With rev-vdW-DF2, we obtain for ZrTaSnSe₆ (P3m1, No. 156) (ε_[11-20] = +1%, uniaxial) a density of electronic states g(E) within roughly 0.2 eV on either side of the Fermi level of 0.309 states/eV per atom, a strain energy per atom of 0.755 meV/atom and a σ (uniaxial, tension positive) of 1.002 GPa. With PBE, we obtain for GeH4 (Cmcm) a density of electronic states g(E) within roughly 0.2 eV on either side of the Fermi level of 0.138 states/eV per atom. Calculations on RuMg (P4/mmm, No. 123) with r2SCAN yield a density of electronic states g(E) within roughly 0.2 eV on either side of the Fermi level of 1.367 states/eV per atom and a ⟨v_F⟩ of 3.685 10⁵ m/s. Calculations on VIr₂NiSi₄ (Pm, No. 6) (keeping the TiIr₂NiSi₄ lattice) with PW91 yield a density of electronic states g(E) within roughly 0.2 eV on either side of the Fermi level of 0.493 states/eV per atom. Calculations on NbCu (P-6m2, No. 187) with PBE yield a density of electronic states g(E) within roughly 0.2 eV on either side of the Fermi level of 0.844 states/eV per atom and a ⟨v_F⟩ of 4.812 10⁵ m/s. Calculations on ZrTi₂Hf₂N₅ (R3m, No. 160) (keeping the ZrTi₂Nb₂N₅ lattice) with LAK yield a density of electronic states g(E) within roughly 0.2 eV on either side of the Fermi level of 0.331 states/eV per atom. With r2SCAN, we obtain for Sb (P6/mmm, No. 191) a density of electronic states g(E) within roughly 0.2 eV on either side of the Fermi level of 0.534 states/eV per atom and a ⟨v_F⟩ of 15.64 10⁵ m/s. With PBE, we obtain for ScTaNb₂Mn₂ (Imm2, No. 44) (under 5 GPa) a density of electronic states g(E) within roughly 0.2 eV on either side of the Fermi level of 0.705 states/eV per atom. With r2SCAN, we obtain for AlZn (P-6m2, No. 187) a density of electronic states g(E) within roughly 0.2 eV on either side of the Fermi level of 0.336 states/eV per atom and a ⟨v_F⟩ of 15.32 10⁵ m/s. With r2SCAN, we obtain for SrFe₂HfO₆ (R32, No. 155) (keeping the SrAl₂HfO₆ lattice) a density of electronic states g(E) within roughly 0.2 eV on either side of the Fermi level of 0.428 states/eV per atom, a spin polarization near E_F of -48.33 % and a maximum site-projected spin moment of 3.525 Bohr magnetons. With PBE, we obtain for PbGe3 (P3m1) (on the lattice of SnGe3) a density of electronic states g(E) within roughly 0.2 eV on either side of the Fermi level of 0.175 states/eV per atom and a ⟨v_F⟩ of 4.196 10⁵ m/s. Calculations on LiAgSn (P6₃/mmc, No. 194) with PBE yield a density of electronic states g(E) within roughly 0.2 eV on either side of the Fermi level of 0.297 states/eV per atom. With rSCAN, we obtain for GaAlPSb (R3m, No. 160) ((0001) in-plane biaxial strain of -2.25%, no out-of-plane cell relaxation) (remark: doubtful) a density of electronic states g(E) within roughly 0.2 eV on either side of the Fermi level of 0.012 states/eV per atom. With PBE+D3, we obtain for In₂NP (R3m, No. 160) a density of electronic states g(E) within roughly 0.2 eV on either side of the Fermi level of 0.121 states/eV per atom. Calculations on NiAsSe (Immm) with PBE yield a density of electronic states g(E) within roughly 0.2 eV on either side of the Fermi level of 0.406 states/eV per atom. Calculations on FeIr₂Ni (P4/mmm, No. 123) with LDA (remark: not the ground state) yield a density of electronic states g(E) within roughly 0.2 eV on either side of the Fermi level of 1.312 states/eV per atom, a ⟨v_F⟩ of 3.018 10⁵ m/s, a spin polarization near E_F of 11.56 % and a maximum site-projected spin moment of 2.509 Bohr magnetons. With PBEsol, we obtain for Hg₂STe (R-3m, No. 166) (keeping the Pb₂STe lattice) a density of electronic states g(E) within roughly 0.2 eV on either side of the Fermi level of 0.697 states/eV per atom and a ⟨v_F⟩ of 4.395 10⁵ m/s. When Al (Fm-3m) is measured, the shear modulus is 26.1 GPa (293 K). When Al (fcc, Fm-3m) is measured, the Young's modulus is 70 GPa. Calculations on dhcp Al (P63/mmc symmetry prior to optimization) with PBEsol yield a density of electronic states g(E) within roughly 0.2 eV on either side of the Fermi level of 0.404 states/eV per atom, a G_VRH of 30.84 GPa, a modulus of elasticity (Hill average) of 82.20 GPa and an E − E_fcc of 14.36 meV/atom. Calculations on MnCo₂Pd (P4mm, No. 99) with LDA (VWN) yield a density of electronic states g(E) within roughly 0.2 eV on either side of the Fermi level of 0.823 states/eV per atom, a ⟨v_F⟩ of 2.809 10⁵ m/s, a spin polarization near E_F of -41.54 % and a maximum site-projected spin moment of 3.416 Bohr magnetons. Calculations on NbSnS₂Se₂ (P-6m2, No. 187) with LDA yield a density of electronic states g(E) within roughly 0.2 eV on either side of the Fermi level of 0.491 states/eV per atom. With PBEsol, we obtain for V₃Sb₂Se₃ (P-62m, No. 189) a density of electronic states g(E) within roughly 0.2 eV on either side of the Fermi level of 0.763 states/eV per atom, a spin polarization near E_F of 52.20 % and a maximum site-projected spin moment of 1.233 Bohr magnetons. With PBEsol, we obtain for MoP (P-6m2) (-3% uniaxial strain along [11-20]) a density of electronic states g(E) within roughly 0.2 eV on either side of the Fermi level of 0.367 states/eV per atom, a ⟨v_F⟩ of 6.517 10⁵ m/s, a strain energy per atom of 12.15 meV/atom and a σ (uniaxial, tension positive) of -9.489 GPa. With PBE, we obtain for Ni₂BiBr (R-3m, No. 166) (under 2 GPa) a density of electronic states g(E) within roughly 0.2 eV on either side of the Fermi level of 0.683 states/eV per atom and a ⟨v_F⟩ of 3.494 10⁵ m/s. Calculations on TiMoCoAl (Pmmm, No. 47) (-1.5% isotropic strain within the (010) plane) with WC yield a density of electronic states g(E) within roughly 0.2 eV on either side of the Fermi level of 1.032 states/eV per atom, a ⟨v_F⟩ of 3.079 10⁵ m/s, a strain energy per atom of 6.602 meV/atom and a mean in-plane stress σ_∥ (positive = tensile) of -4.914 GPa. With PBEsol, we obtain for Mn₂NiCdSb₂ (R3m, No. 160) ((10-10) in-plane biaxial strain of -3%, no out-of-plane cell relaxation) a density of electronic states g(E) within roughly 0.2 eV on either side of the Fermi level of 0.550 states/eV per atom, a spin polarization near E_F of -18.61 %, a maximum site-projected spin moment of 3.707 Bohr magnetons and a mean in-plane stress σ_∥ (positive = tensile) of -4.918 GPa. Calculations on Fe₃CoB₄ (Pm, No. 6) (+3% [010] uniaxial strain, lateral dimensions fixed) with PBE yield a density of electronic states g(E) within roughly 0.2 eV on either side of the Fermi level of 0.727 states/eV per atom, a spin polarization near E_F of -71.69 %, a maximum site-projected spin moment of 1.319 Bohr magnetons and a σ (uniaxial, tension positive) of 12.42 GPa. With TPSS, we obtain for rock-salt HfC (Fm-3m, No. 225) a density of electronic states g(E) within roughly 0.2 eV on either side of the Fermi level of 0.141 states/eV per atom. Calculations on SrAg4CTe (R3m) with PW91 yield a density of electronic states g(E) within roughly 0.2 eV on either side of the Fermi level of 0.260 states/eV per atom. With PBE, we obtain for K₂MoCl₆ (Fm-3m, No. 225) a density of electronic states g(E) within roughly 0.2 eV on either side of the Fermi level of 0.554 states/eV per atom, a spin polarization near E_F of 100 % and a maximum site-projected spin moment of 1.694 Bohr magnetons. With PBE, we obtain for AuIn (Pm-3m) a density of electronic states g(E) within roughly 0.2 eV on either side of the Fermi level of 0.446 states/eV per atom. With BLYP, we obtain for Ni₄AuCuSn₂ (R-3m, No. 166) ((10-10) in-plane biaxial strain of -3.6%, no out-of-plane cell relaxation) a density of electronic states g(E) within roughly 0.2 eV on either side of the Fermi level of 0.533 states/eV per atom, a strain energy per atom of 34.18 meV/atom and a mean in-plane stress σ_∥ (positive = tensile) of -11.32 GPa. Calculations on TaWS₃Se (P3m1, No. 156) (-0.5% isotropic strain within the (0001) plane) with LAK yield a density of electronic states g(E) within roughly 0.2 eV on either side of the Fermi level of 0.383 states/eV per atom.